Computed values

Compound  System  Method  Remark  Solution energy (taking up bixbyite Lu2O3 and giving off monoclinic HfO2) [eV per Lu]
a free-standing (001) film of 6 cation layers cut from polar orthorhombic (Pca21) HfO2  polar axis c, 1×2 cell, with 2 × (OH⁻ added on the positive face and H⁺ added on the negative face), doped with 2 Lu for Hf and 1 O vacancy per 52 Å² cell, dopants in the outermost cation layer at the polarization's negative face  r2SCAN+rVV10  not checked against measurements  -0.275